clean strained Si(001)-(2×1), ε_∥ = −1.5%, neutral Al atom on Si's site, surface cell area 2.29 nm² by r2SCAN+rVV10 (remark: this method missed its lab check; may include the trapping of the dopant's carrier) -> surface-layer segregation energy, referenced to the ninth layer, negative if favourable -1.27 eV, energy of the atom in the third layer between the dimer rows relative to the ninth layer -0.44 eV, segregation energy from the ninth to the fourth atomic layer (between the dimer rows), negative if favourable -0.23 eV, segregation energy to the 6th atomic layer from the 9th (negative = energetically favored) -0.05 eV
clean strained Si(001)-(2×1), ε_∥ = +1.5%, neutral Pb atom on Si's site, surface cell area 2.44 nm² by HSE06-D3(BJ)//r2SCAN+rVV10 (remark: r2SCAN+rVV10 missed its lab check) -> surface-layer segregation energy, referenced to the ninth layer, negative if favourable -1.54 eV, E_seg, 9th → 2nd layer (negative if favorable) -0.38 eV, energy of the atom in the third layer between the dimer rows relative to the ninth layer -0.41 eV, segregation energy from the ninth to the fourth atomic layer (between the dimer rows), negative if favourable -0.31 eV, ΔE(9→4) under a dimer row, negative when favorable 0.18 eV, segregation energy to the 6th atomic layer from the 9th (negative = energetically favored) -0.02 eV